Computed values

compound  theory  result
Tm (0001) on top of InGaAs2 (100) [zincblende (110)]  r2SCAN+rVV10  shortest nearest-neighbor distance across the interface 2.71 angstrom; interfacial dipole shift -0.711 eV
Mg (10-10) on top of Ta3Al2C (100)  r2SCAN+rVV10  shortest nearest-neighbor distance across the interface 2.19 angstrom; contact potential difference Φ(Mg) − Φ(Ta3Al2C) -0.408 eV